Task: estimate the PET-OMat-S (machine-learned potential) result for TiIrP in No. 189.
Answer: c44 57.53 GPa, Poisson's ratio (Voigt–Reuss–Hill average) 0.330, polycrystalline longitudinal elastic wave velocity v_l 5.535 km/s, speed of sound (shear waves, polycrystal) 2.787 km/s and Θ_D (elastic) 384.7 K